Simulation summary

MgNi2O4 (space group I41/amd), Ca substituting for Mg, 1 in 4 by TASK => total magnetic moment per cell 8 μB, maximum site-projected spin moment 0.886 μB
rhombohedral Al7P2As3Sb2 (space group R3m, rhombohedral), neutral missing As atom (site 3 of 3), 56 atoms per supercell by r2SCAN+D3(BJ)-ATM (remark: doubtful: the moment doesn't fit the electron count, so bands are partly filled on this k-mesh) => total magnetic moment per cell 0.702 μB, maximum site-projected spin moment 0.066 μB